crystal, system, functional, closest Ag-Si separation at the solute atom [Å], closest Ag-Ti separation at the solute atom [Å], q_Bader of the Ag solute [e], atomic volume of the Ag solute (Voronoi) [Å³]
Ag_Ti substitutional defect at the (011) twin boundary in C54-type TiSi2, "most stable site, one solute atom per 1.13 nm², with a the shortest axis and c the longest", r²SCAN, 2.74, 3.08, -0.16, 16.7